First-principles data

| compound | symmetry | case | functional | remark | result |
|---|---|---|---|---|---|
| Pd₂Al₃ | P3̄m1 | D5_13, tensile loading in the [21̄1̄0] direction under uniaxial stress | r2SCAN | past the first instability in r2SCAN | volume change (at 15% tensile strain) 8.9 %; volume change (at 17.5% tensile strain) 10.6 %; volume change (at 20% tensile strain) 12.3 %; volume change (at 22.5% tensile strain) 13.9 %; volume change (at 25% tensile strain) 15.8 %; volume change (at 27.5% tensile strain) 17.6 % |
| the reaction Al(CH3)3Br* → Al(CH3)3* + Br* on Al-terminated Al3Ta(110) precovered with 8.6 C per nm² | - | 1.4 nm² cell | harmonic transition-state theory on optB88-vdW//rev-vdW-DF2 | the same calculation in rev-vdW-DF2 missed its lab check on clean surfaces' barriers; the surface itself rearranges; the layer rearranges into a lower form than its reference; the layer has a lower arrangement that the search missed; counts from the reactant's rearranged layer; may include a further rebuilding of the surface | log10 of the forward rate constant in s⁻¹ (200 °C) 7.3; log10 of the forward rate constant in s⁻¹ (300 °C) 8.4; log10 of the forward rate constant in s⁻¹ (400 °C) 9.2 |